According to HISS, regular Ga-O bond near the a-Al2O3/a-InGa3Zn2O8 interface (0.9 Å into the amorphous InGa3Zn2O8 from interface 2, total charge 0, reaction: Ga-O + H2O → Ga-OH + H-O) (remark: one path at one site in one model; not checked against measurements) has an activation energy for the reverse reaction, E_a,r of 0.89 eV.
According to r²SCAN+rVV10, the etch step *RuO + *F → RuOF(g) (the Ru is an adatom, and takes F from the terrace) on Ru(0001) bearing 1.0 terrace F per nm² (1.01 nm² surface cell) (remark: not checked against measurements; a higher saddle may lie on the way; a structure isn't fully relaxed; the saddle may be that of another motion) has an activation energy of the reverse reaction, measured from the adsorbed products of 0.70 eV.